Simulation summary

[r²SCAN+rVV10] clean copper (111) surface, (1-ethyl-1,4-cyclohexadiene)(ethylbenzene)ruthenium adsorbed on a full inhibitor layer of acetylacetone (enol) (bound by Hacac → C5H7O2* + ½ H2; 2.7 per nm²), less one molecule per cell,, in-plane cell area 1.48 nm² (remark: the inhibitors move aside, over an unknown barrier): shortest C–Cu distance between the molecule and the surface (C in the molecule, Cu in the surface) = 2.71 Å, h(Ru) of the precursor above the uppermost heavy atom of the unperturbed layer = 1.0 Å, Bader net charge of the adsorbate = -0.01 e